Within HSEsol, Na₂PdS₂ [Cmc2₁, orthorhombic] is found to have a computed minimum vertical gap between the valence and conduction bands of 2.62 eV, a density ρ of 3.68 g/cm^3 and a decomposition energy ΔE_d (compound minus competing phases) of -36 meV atom⁻¹.